Computed values

Crystal & Symmetry & System & Functional & Result \\
\hline
TiSiC$_2$ & P6$_3$mc, hexagonal & uniaxial strain ∥ [11$\bar{2}$0]: -1.5% & HSE03 & calculated minimum direct band gap 1.793 eV \\
RhScLiSb & F$\bar{4}$3m, cubic & - & HSE06 & calculated minimum direct band gap 1.521 eV; harmonic mean of the directional hole effective masses 0.293 m_0 \\